Simulation summary

compound, system, method, remark, quadrupole coupling C_Q of ¹¹⁵In [MHz]
InGaZnO4 (amorphous), "In atom (bonded to 5 O; to 6 O without the defect; 2.38 Å from the defect) at an O vacancy holding one H (charge +1; as H on metal; the missing O was bonded to 3 In and 1 Zn; nearest metals Zn at 1.8 Å, In at 2.1 Å, In at 2.4 Å, In at 2.5 Å and Ga at 3.6 Å)", LAK on r²SCAN geometries, "such values missed their lab check, which had only other elements; a learned potential made the glass", 270